DFT results

- monoclinic HfO2(-111) after chlorination, carrying 2.3 terminal Cl/nm² and 6.9 bridging Cl/nm², etch step *HfCl3 + HF(g) → *HfCl3-F + H (on 1 O) (HF splitting its H-F bond), surface area of 1.31 nm² per cell: r²SCAN+rVV10 (remark: includes the strain of a crowded layer) hafnium-fluorine distance in the transition-state geometry, for the bond that forms 2.18 Å, r(F-H) at the TS, bond broken 1.25 Å, lower bound on the imaginary frequency of the transition state 668 cm-1